| compound | case | method | remark | isotropic ¹H hyperfine coupling [MHz] | principal ¹H hyperfine value (smallest in size) [MHz] | principal ¹H hyperfine value (middle in size) [MHz] | principal ¹H hyperfine value (largest in size) [MHz] |
|---|---|---|---|---|---|---|---|
| InGaZnO4 in the amorphous state | H atom (neighbours Ga at 2.09 Å (which has 3 O); nearest O at 2.67 and 2.75 Å; H at 0.774 Å) at an O vacancy holding two H (charge +1; as H2; the missing O was bonded to 2 In and 1 Ga; nearest metals In at 2.1 Å, Ga at 2.3 Å, In at 3.0 Å, Ga at 3.7 Å and Ga at 3.8 Å) | LAK on r²SCAN geometries | not checked against measurements; a learned potential made the glass; it may ionize in a larger cell; this form is never the stable one in HSE06 | -13.2 | 8.1 | -23.8 | -23.9 |
| amorphous gallium zinc oxide with an atomic Ga:Zn ratio of 1:1 | H atom (neighbours Zn at 2.08 Å (which has 3 O); nearest O at 2.37 and 2.62 Å; H at 0.764 Å) at an O vacancy holding two H (charge +1; as H2; the missing O was bonded to 2 Ga and 2 Zn; nearest metals Ga at 1.9 Å, Zn at 2.4 Å, Zn at 3.0 Å, Zn at 3.0 Å and Ga at 3.1 Å) | DFT-r2SCAN | not checked against measurements; a learned potential made the glass; this form is never the stable one in HSE06 | 52.8 | 51.2 | 51.8 | 55.4 |
| amorphous Ga-Zn oxide (Ga:Zn = 5:1) | H atom (neighbours Ga at 1.57 Å (which has 3 O), Zn at 1.96 Å (3 O); nearest O at 2.47 and 2.67 Å; H at 2.12 Å) at an O vacancy holding two H (charge +1; as two H on metals; the missing O was bonded to 2 Ga and 2 Zn; nearest metals Ga at 2.0 Å, Zn at 2.0 Å, Zn at 2.3 Å, Ga at 2.4 Å and Ga at 3.3 Å) | LAK on r²SCAN geometries | a learned potential made the glass; this form is never the stable one in HSE06 | 69.5 | 64.5 | 66.1 | 78.0 |
| Ga2O3 in the amorphous state | H atom (neighbours Ga at 1.59 Å (which has 4 O), Ga at 2.12 Å (4 O), Ga at 2.14 Å (5 O); nearest O at 2.49 and 2.56 Å) at an O vacancy holding one H (charge 0; as H on metal; the missing O was bonded to 3 Ga; nearest metals Ga at 1.7 Å, Ga at 1.9 Å, Ga at 2.1 Å, Ga at 2.8 Å and Ga at 3.1 Å) | LAK on r²SCAN geometries | not checked against measurements; a learned potential made the glass; this form is never the stable one in HSE06 | 47.3 | 42.4 | 44.5 | 55.0 |